formula & case & method & remark & result \\
\hline
clean Cu(111) surface & reaction [I]* + Ru(EtCp)2 → EtCp* + [I]Ru(EtCp) (Ru(EtCp)2 = bis(ethylcyclopentadienyl)ruthenium) at a full inhibitor layer of iodoethane (bound by EtI → C2H5* + I*; 2.7 per nm²), supercell area of 1.48 nm² & rev-vdW-DF2//r2SCAN+rVV10 & not checked against measurements & overall reaction energy, separated reactants to separated products 3.16 eV \\
clean W(110) surface & reaction [C2H3O2]* + Hf(NO3)4 → NO3* + [C2H3O2]Hf(NO3)3* at a full inhibitor layer of acetic acid (bound by AcOH → C2H3O2* + ½ H2; 7.4 per nm²), 1.48 nm² surface unit cell, gas-phase pressure of 10 Pa & transition-state theory on optB88-vdW//r2SCAN+rVV10 & not checked against measurements; from a constrained structure, not a true saddle; the adsorbed precursor is ionized, so this holds only at about one per cell; with estimated vibrations & base-10 logarithm of the unimolecular rate constant from the adsorbed state in s⁻¹ at 250 °C -31.4 \\
the gas-phase dissociation Si(NiPr2) → Si + NiPr2 & - & r2SCAN-D4//ωB97X-D3(BJ) & not checked against measurements & bond dissociation energy at 0 K 3.73 eV \\
amorphous SiO2 with one OH group to six Si (modelled as Si36O75H6) & reaction Si-OH + H2 → Si-H + H2O of one molecule with one Si-OH bond, at one 1.6 Å bond picked for a low product, with the attacked Si bonded to 4 O, and the leaving O to 1 H and 1 Si at an angle of 118° to the bond & rev-vdW-DF2 on r2SCAN+rVV10 geometries & barely checked against measurements; the glass is a bond-switching model; probably about 0.2 eV too low, to judge by coupled cluster on molecules; the highest of 2 saddles & transition state energy E$_{TS}$ (referenced to the free gas and pristine glass) 2.36 eV; ΔE‡ relative to the molecule's lowest minimum beside the bond 2.50 eV \\